According to PBEsol on HSE06 geometries, Nb on the Sn site adjacent to the Sn vacancy in tetragonal rutile stannic oxide (charge -2, spin 1/2, about C1 symmetry, nucleus: Sn with 6 O at 2.04 to 2.08 Å, 3.98 Å from the atom with the most spin) (remark: the isotropic part lacks core polarization) has an isotropic ¹¹⁹Sn hyperfine coupling a of 32.4 MHz and an axial ¹¹⁹Sn hyperfine coupling b (A∥ = a + 2b) of -0.35 MHz.
At the rev-vdW-DF2 level, atomic fluorine incorporated interstitially just below the Si-terminated (021) facet of ZrSi2 (axes c < a < b, the most weakly bound atom of an adsorbed layer of 9.8 F atoms/nm² (6 per cell), with the others left on the surface, most stable site 2.58 to 5.16 Å deep) (remark: this method missed its lab check on pure metals) shows an energy relative to F on the surface of 2.84 eV.
At the rev-vdW-DF2 level, the band of the in-plane vibration of H bonded to three Mo (mixed with the up-and-down vibration of H bonded to three Mo; the higher in wavenumber of 2 such; one mode per cell) at the reacting site before the step OMe* + H* → MeOH (earlier: MeOH dissociates at a bond to H) on bare Mo(110) (1.1 nm² cell) (remark: such values missed their lab check in r2SCAN+rVV10) shows a harmonic wavenumber of 821 cm-1.
At the r2SCAN+rVV10 level, a gain peak (mostly the C-H stretch of CH bonded to two C and Hf; the higher in wavenumber of 2 such) in the infrared difference spectrum (after less before, reacting groups only, field normal to the surface, 20 cm-1 line width) of the step O-H* + HfCp2Cl2 → O-Hf(C5H5)2Cl* + HCl on hydroxylated m-HfO2(-111) surface (OH coverage: 2.3 nm⁻² terminal, 2.3 nm⁻² bridging) (1.3 nm² surface cell) (remark: not checked against measurements; other bonds also changed, which the equation doesn't show; the product may have lower forms) shows an infrared intensity gained (per cell, as that of one line of the same height) of 2.6 km/mol.
At the DFT (r2SCAN) level, wurtzite-structure GaN containing 12.5 at.% calcium and 12.5 at.% germanium relative to total cations (zero stress, one Ga36Ca6Ge6N48 special quasirandom structure (SQS), single-domain) (remark: not checked against measurements) shows a piezoelectric constant e33 of 0.80 C/m², a piezoelectric constant e31 of -0.37 C/m², a piezoelectric constant e15 of -0.29 C/m² and a piezoelectric constant e31,f of a clamped film of -0.62 C/m².
At the r2SCAN molecular dynamics level, one impact of a neutral 35 eV Ar atom on rearranged amorphous Al2O3 with F (θin = 0°, aimed 0.1 Å from the topmost atom, here F, along a line 0.07 Å from F 1.3 Å above the top and 0.98 Å from Al in the top level, surface at 0 K) (remark: one trajectory, not a mean; a learned potential made the glass) shows a greatest recoil energy of any of the slab's F atoms of 22.69 eV.
At the optB86b-vdW level, an antiparallel bilayer of CdI2-type ZnBr2 on GaSe in AbbA CbA stacking (bottom-up stacking notation, uppercase anions, strained into a commensurate 1×1 cell) (remark: not checked against measurements) shows a valence band maximum relative to the vacuum above of -5.862 eV and a conduction band minimum relative to the vacuum above of -3.965 eV.
According to harmonic transition-state theory on RPBE//rev-vdW-DF2, the reaction Ni(CH2CHCH2)(Cp)* → Ni(Cp)* + CH2CHCH2* on Al/Ni-terminated NiAl(110) precovered with 4.3 C2H5 per nm² (supercell area of 0.94 nm²) (remark: the layer rearranges into a higher form than its reference, and a lower one may exist; DFT didn't follow the whole path; may be too fast, as any rise to the separated fragments isn't counted; the reactant is unbound in this method, so this means little) has a log10 of the forward rate constant in s⁻¹ (200 °C) of -18.8, a log10 of the forward rate constant in s⁻¹ (300 °C) of -13.4 and a log10 of the forward rate constant in s⁻¹ (400 °C) of -9.6.
At the HSE06 ΔSCF level, an added S atom (bonded to 1 Si at 2.04 Å; 0.4 Å into the amorphous SiO2 from the Si0.75Ge0.25/SiO2 interface at the channel's upper face) at a Si dangling bond (backed by one Ge, one O and one Si) with added S (charge -1; 0.2 Å into the Si0.75Ge0.25 from the Si0.75Ge0.25/SiO2 interface at the channel's upper face) in a stack of HfO2/SiO2 bilayer on (001)-oriented Si0.75Ge0.25 epitaxially strained to the Si lattice (remark: atoms' shifts narrowly missed their lab check; one small model of the interface; the alloy is an ordered stand-in) shows a core-level S 2p3/2 binding energy (from the valence band maximum of Si0.75Ge0.25, calibrated to one measured line) of 159.22 eV.
At the transition-state theory on r2SCAN+rVV10 level, the reaction Se-Se + HBr → Se-Br + H-Se of one molecule with one Se-Se bond in GeSe2 in non-crystalline form (at one 2.41 Å bond picked for a low transition state, with the attacked Se bonded to 1 Ge and 1 Se, and the leaving Se to 1 Ge and 1 Se at an angle of 86° to the bond) (remark: not checked against measurements; a learned potential made the glass; may be several orders of magnitude too high; no tunnelling or back reaction) shows a log10 of the rate constant in s⁻¹ (once the molecule is beside the bond, 25 °C) of -5.4 and a log10 of the rate per bond in s⁻¹ (in equilibrium with the gas at 1 bar, 25 °C) of -8.0.
At the LAK on r2SCAN geometries level, a Zn atom (bonded to 4 O; to 5 O without the defect; 2.44 Å from the defect) at an O vacancy with one H 3.6 Å away (charge -1; as H on metal; the missing O was bonded to 2 In and 2 Zn; the metals nearest to the vacant site are In at 1.8 Å, In at 2.1 Å, Zn at 2.3 Å, Zn at 2.4 Å and In at 3.5 Å) in non-crystalline In–Ga–Zn oxide with [In]:[Ga]:[Zn] = 1:1:4 (remark: such values missed their lab check; a learned potential made the glass; it may ionize in a larger cell; metals trap two of the electrons, and in HSE06 such forms are almost never as stable as charge +1) shows a quadrupole coupling C_Q of ⁶⁷Zn of 37.7 MHz.
At the ωB97M-V//ωB97X-D3(BJ) level, the gas-phase protolysis Ru(Me-amd)2(CO)2 + N2H4 → Ru(Me-amd)(NH2NH)(CO)2 + HMe-amd (HMe-amd: N,N'-dimethylacetamidine, Me-amd: N,N'-dimethylacetamidinate) shows a Eckart tunneling factor at the highest transition state (100 °C) of 1, a Eckart tunneling factor at the highest transition state (200 °C) of 1, a Eckart tunneling factor at the highest transition state (300 °C) of 1 and a Eckart tunneling factor at the highest transition state (400 °C) of 1.
At the LAK on r2SCAN geometries level, an O atom (bonded to 1 In and 2 Ga; 1.69 Å from the defect) at interstitial H (charge +1; as a hydroxyl; nearest metals Ga at 2.3 Å, In at 2.6 Å, In at 2.6 Å, Ga at 2.7 Å and Ga at 2.7 Å) in amorphous In-Ga mixed oxide with a molar In-to-Ga ratio of 1:2 (remark: such values missed their lab check; a learned potential made the glass) shows a quadrupole coupling C_Q of ¹⁷O of 3.59 MHz.
According to HSE06 on r2SCAN geometries, an O atom (bonded to 4 Zn; 3.12 Å from the defect) at an O vacancy (charge 0; the missing O was bonded to 3 In and 1 Zn; nearest metals In at 1.7 Å, In at 2.2 Å, Zn at 2.3 Å, In at 2.7 Å and Zn at 3.4 Å) in amorphous In-Zn oxide (In:Zn = 2:1) (remark: such values missed their lab check; a learned potential made the glass; it may ionize in a larger cell) has a quadrupole coupling C_Q of ¹⁷O of 1.95 MHz.
According to ωB97X-D3(BJ), the silylation channel of the gas-phase CoCl2 + SiHCl3 reaction leading to Co(SiCl3)Cl + HCl (remark: a ground state's spin is unsure) has a Co-Si distance (new bond in the first product) of 2.38 Å, a Co-Si Mayer bond order (new bond in the first product) of 0.93 and a Hirshfeld charge on the Co in the first product of 0.47 e.
According to ωB97M(2) with measured sublimation enthalpies, the reaction Ni(tmeda)Cl2(g) + HCHO(g) → Ni(s) + tmeda(g) + CO(g) + 2 HCl(g) (tmeda: tetramethylethylenediamine) (remark: the same calculation in ωB97M-V missed its lab check) has a reaction enthalpy at 298 K of 1.45 eV.